DFT results

- bare (010)-oriented β-Ga2O3 surface, surface Ga atom (bonded to 2 O, and to 2 F of the adsorbate; 0.2 Å below the adsorbate-free surface's top heavy atom) beside reacted NF3 (split into NO (with O from the slab, with no bond to the surface) and 3 × F (on Ga)), surface coverage 0.73 nm⁻²: HSE06 ΔSCF on r2SCAN+rVV10 geometries (remark: its lab check passed, but had no case like this; the surface is metastable, as it has a lower form; its calibration, in a metal, may not carry over; other products may be lower) BE(Ga 2p3/2) relative to E_vac of the surface prior to adsorption (single-line experimental calibration) 1124.56 eV